Computed values

According to LAK ΔSCF on r2SCAN geometries, an O atom (neighbours Ga at 1.82 Å (which has 5 O), Ga at 1.83 Å (5 O), Zn at 1.97 Å (4 O); 2.44 Å from the defect) at an O vacancy holding two H (charge 0; as two H on metals; the missing O was bonded to 2 Ga and 2 Zn; nearest metals Zn at 1.8 Å, Ga at 2.0 Å, Ga at 2.1 Å, Zn at 2.3 Å and Ga at 3.3 Å) in a-Ga-Zn-O (cation ratio Ga:Zn = 5:1) (remark: not checked against measurements; a learned potential made the glass) has an oxygen 1s core-level binding energy minus its mean value in the film without defects of -0.49 eV.
At the HSE06 ΔSCF level, an O atom (bonded to 2 Si at 1.63 to 1.64 Å with an angle of 132°; 2.5 Å from the defect's centre; 2.8 Å into the amorphous SiO2 from the interface) at an O vacancy (charge 0; 2.7 Å into the amorphous SiO2 from the interface) in a stack of Si(001)–SiO₂ interface model 3 (remark: atoms' shifts narrowly missed their lab check; one small model of the interface) shows an EB − ⟨EB⟩ for O 1s (average taken inside the amorphous SiO₂ without the defect) of -0.49 eV.